First-principles data

| compound | case | theory | remark | result |
|---|---|---|---|---|
| bond scission of adsorbed CH₃CNC that gives CH₂CNC* and H* on ruthenium (10-15) | - | rev-vdW-DF2 | this method missed its lab check | reaction barrier measured from the adsorbed reactant 0.52 eV |
| reaction Mo((CH3)3CN)2(N(CH3)2)2* → Mo((CH3)3CN)2(N(CH3)2)* + N(CH3)2* on Mo(110) precovered with 3.4 N(CH3)2 per nm² | in-plane cell area 1.75 nm² | rev-vdW-DF2 | this method missed its lab check on clean surfaces' barriers | reaction barrier measured from the adsorbed reactant 0.83 eV; transition-state energy referenced to the vapour-phase reactant 0.30 eV |
| bond scission of adsorbed CH₃CH₂OH that gives CH₂CH₂OH* and H* on iridium (111) | - | optB88-vdW//rev-vdW-DF2 | the same calculation in rev-vdW-DF2 missed its lab check | reaction barrier measured from the adsorbed reactant 0.74 eV; transition-state energy referenced to the vapour-phase reactant -0.08 eV |